Computed values

r2SCAN+rVV10 and r2SCAN run on Cd2Mg2Te3Se [No. 5] finished: largest shear thickness coupling k2 = 1.6 %, largest clamped film e31f = 0.18 C/m², largest harvesting figure = 0.4 GPa
r²SCAN run on Ga3PSe3 [Pmn21] finished: largest shear thickness coupling k2 = 1.4 %, largest clamped film e31f = 0.18 C/m², largest harvesting figure = 0.34 GPa
r2SCAN and HSE06 run on MnY4OS6 [No. 186] finished: largest shear thickness coupling k2 = 7.1 %, largest clamped film e31f = 0.81 C/m², largest harvesting figure = 3.4 GPa
r2SCAN+rVV10 and HSE06 run on NbSeI [No. 160] finished: largest shear thickness coupling k2 = 0.1 %, largest clamped film e31f = 0.03 C/m², largest harvesting figure = 0.01 GPa
r2SCAN+rVV10 and r2SCAN run on InCuSiSe4 [No. 82] finished: largest shear thickness coupling k2 = 1.9 %, largest clamped film e31f = 0.29 C/m², largest harvesting figure = 0.93 GPa
r²SCAN run on GaCo2Ta2Sb [No. 122] finished: largest shear thickness coupling k2 = 2.0 %, largest clamped film e31f = 0.85 C/m², largest harvesting figure = 2.8 GPa
r²SCAN run on TiGeO4 [No. 119] finished: largest shear thickness coupling k2 = 1.4 %, largest clamped film e31f = 0.68 C/m², largest harvesting figure = 4.1 GPa
r²SCAN run on CdAl4P4Se [R3m] finished: largest shear thickness coupling k2 = 0.1 %, largest clamped film e31f = 0.06 C/m², largest harvesting figure = 0 GPa
r²SCAN run on KZnBe3F9 [P-6c2] finished: largest shear thickness coupling k2 = 0.4 %, largest clamped film e31f = 0.09 C/m², largest harvesting figure = 0.2 GPa
r²SCAN run on CuYS2 [No. 19] finished: largest shear thickness coupling k2 = 0.5 %, largest clamped film e31f = 0.29 C/m², largest harvesting figure = 0.55 GPa
r2SCAN+rVV10 and HSE06 run on MnZnTeSe [No. 160] finished: largest shear thickness coupling k2 = 0.3 %, largest clamped film e31f = 0.10 C/m², largest harvesting figure = 0.12 GPa
r2SCAN+U and PBEsol+U run on V3S5 [P1] finished: largest shear thickness coupling k2 = 7.3 %, largest clamped film e31f = 1.34 C/m², largest harvesting figure = 3.6 GPa
r2SCAN and PBEsol+U run on NiAsF [No. 4] finished: largest shear thickness coupling k2 = 0.4 %, largest clamped film e31f = 0.47 C/m², largest harvesting figure = 0.47 GPa
r2SCAN+rVV10 and r2SCAN run on ordered MgTe0.5S0.5 [No. 122] finished: largest shear thickness coupling k2 = 3.7 %, largest clamped film e31f = 0.25 C/m², largest harvesting figure = 1.0 GPa
r²SCAN run on TaSb3O8 [No. 7] finished: largest shear thickness coupling k2 = 3.8 %, largest clamped film e31f = 1.89 C/m², largest harvesting figure = 6.3 GPa
r²SCAN run on half-Heusler SnCoTa finished: largest shear thickness coupling k2 = 6.3 %, largest clamped film e31f = 1.52 C/m², largest harvesting figure = 8.6 GPa